Q: What does r2SCAN+SOC give for the Ta3Mo (0 0 1) surface (No. 74) (9.2-Å-thick slab) (remark: doubtful)?
A: The density of states within about 0.2 eV of the Fermi energy is 1.143 states/eV per atom.

Task: estimate the r²SCAN result for a (100) film of NbMo2Al8 (about 14 Å thick (on the ordered crystal's own axes), with Cu for the outermost Al).
Answer: density of states within about 0.2 eV of the Fermi energy 0.394 states/eV per atom

Q: What does r²SCAN give for the HfPd2Au (1 1 0) surface (No. 123) (4.8-Å-thick slab) (remark: doubtful)?
A: The density of states within about 0.2 eV of the Fermi energy is 0.437 states/eV per atom.

Task: estimate the HISS result for the Ta2Co3Cu3 (0 1 0) surface (No. 8) (3.6-Å-thick slab).
Answer: density of states within about 0.2 eV of the Fermi energy 0.164 states/eV per atom, near-EF spin polarization -39.33 % and maximum atom-resolved spin moment 1.847 Bohr magnetons

Q: What does BEEF-vdW give for the Ag3Zn3Al (0001) surface (No. 176) (11.1-Å-thick slab) (remark: doubtful)?
A: The density of states within about 0.2 eV of the Fermi energy is 0.252 states/eV per atom.

Q: What does r2SCAN+SOC give for the CaPdAgZn (11-20) surface (No. 160) (8.8-Å-thick slab)?
A: The density of states within about 0.2 eV of the Fermi energy is 0.422 states/eV per atom.

Task: estimate the GGA-PBEsol result for HfPd5In4 (P4/mmm).
Answer: density of states within about 0.2 eV of the Fermi energy 0.361 states/eV per atom, Voigt–Reuss–Hill shear modulus 35.99 GPa, Hill-averaged Young's modulus 99.16 GPa, elastic stiffness constant C11 161.8 GPa, elastic stiffness constant C12 130.6 GPa and elastic stiffness constant C13 117.1 GPa

Task: estimate the LDA result for the (11-20) surface of YZr2N3 (P-3m1) (9.8 Å film).
Answer: density of states within about 0.2 eV of the Fermi energy 0.370 states/eV per atom

Task: estimate the OFR2 result for the TiGa2 (0 0 1) surface (No. 141) (6.0-Å-thick slab) (remark: doubtful).
Answer: density of states within about 0.2 eV of the Fermi energy 0.487 states/eV per atom

Task: estimate the BEEF-vdW result for the Hf2RuRh (1 1 0) surface (No. 225) (6.8-Å-thick slab) (remark: doubtful).
Answer: density of states within about 0.2 eV of the Fermi energy 0.644 states/eV per atom

Q: What does HSE06+D3(BJ) give for CuNb2Se6 (No. 12)?
A: The density of states within about 0.2 eV of the Fermi energy is 0.328 states/eV per atom.

Q: What does r²SCAN give for UPtGe (No. 44)?
A: The density of states within about 0.2 eV of the Fermi energy is 0.860 states/eV per atom, the near-EF spin polarization is 39.23 % and the maximum atom-resolved spin moment is 2.269 Bohr magnetons.